Simulation summary

According to SCAN+rVV10, AgAuSn2 in P4/mmm has a near-Fermi-level density of states (DOS, window half-width ≈ 0.2 eV) of 0.406 states/eV per atom.
According to r2SCAN+rVV10, In3GaSe2S2 in R3m (under 6 GPa) has a mean atomic volume of 23.4 Å^3/atom.
According to r²SCAN, Sn2GeSi in C2/m has an a-axis length of 14.06 Å, a lattice parameter b of 4.264 Å, a lattice parameter c of 7.490 Å, a volumetric mass density of 5.077 g/cm³, a mean nearest-neighbor separation of 2.526 Å and a β angle of the conventional unit cell of 99.81 deg.
At the SG4 level, CaMg2Se3 in Immm shows a mean atomic volume of 21.9 Å^3/atom.
According to GFN1-xTB (tight binding), InAl3P3As in Pmm2 has a mean atomic volume of 22.6 Å^3/atom.
According to r²SCAN, ScZrRh2 in P4/mmm has a ρ(300 K) of 21.2 μΩ cm.
At the HSE12 level, Sc3VO4Cl4 in Fmm2 (remark: doubtful) shows an effective mass of electrons of 4.36 m_e.
At the PBEsol+D3 level, In7P4Sb3 in R3m (remark: doubtful: it includes the strain energy of another functional's geometry) shows a formation energy from the elements of -0.09 eV/atom.